First-principles data

formula  space group  system  method  result
Tl2HgPdF6  Fm-3m, No. 225  -  DFT (r2SCAN)  me* 0.68 mₑ
CaLaAlO4  I4mm, No. 107  -  DFT (r2SCAN)  magnitude of e²qQ/h at the La site 62.4 MHz; La NQR frequency ν_NQR (highest line) 13.4 MHz; Vzz at the Al nucleus 1.82 ×10²¹ V/m²; η of the EFG at Al 0.00; magnitude of e²qQ/h at the Al site 6.45 MHz; Al NQR frequency ν_NQR (highest line) 1.93 MHz
Ba2ZnBi5  I4mm  -  r2SCAN+rVV10  R at λ = 450 nm 54 %; R at λ = 550 nm 59 %; R at λ = 633 nm 67 %; R at λ = 650 nm 68 %
Cs2CuNbTe4  Fddd, No. 70  -  r2SCAN+rVV10  n(Te 5s) per atom summed over filled states 1.8; tellurium 5s band centre (filled states only, valence band top at zero) -10.82 eV; n(Te 5p) per atom summed over filled states 4.6; tellurium 5p band centre (filled states only, valence band top at zero) -2.22 eV
Nb6SnTe  Pm-3  -  DFT (r2SCAN)  DOS at the Fermi level (SOC included) 0.32 per eV per atom
NbV5Ru6  Cmmm, No. 65  -  DFT (r2SCAN)  formation energy from the elements -0.3 eV atom⁻¹
MgHf4Ir5  P4/mmm  -  DFT (r2SCAN)  formation energy from the elements -0.9 eV atom⁻¹
Fe2Ir3  R-3m, No. 166  -  DFT (r2SCAN)  bulk resistivity times mean free path along the axis where the product is largest 17.9 ×10⁻¹⁶ Ω m²
LaCoSb2  I4/mmm, No. 139  antimony-121 Mössbauer spectra  DFT (r2SCAN)  average isomer shift relative to InSb 0.15 mm/s
Mg2ZrSn  P4/mmm  -  DFT (r2SCAN)  mean Bader charge on magnesium atoms 1.34 e; mean Bader charge on zirconium atoms -0.32 e; mean Bader charge on tin atoms -2.35 e
HfPd2  Cmcm, No. 63  -  DFT (r2SCAN)  first-neighbor distance r(Hf–Pd) 2.72 angstrom
Y3RhIrPtZn3  P-6, No. 174  -  DFT (r2SCAN)  mean Bader charge on yttrium atoms 1.71 e; mean Bader charge on rhodium atoms -1.29 e; mean Bader charge on iridium atoms -1.97 e; mean Bader charge on platinum atoms -1.79 e; mean Bader charge on zinc atoms -0.03 e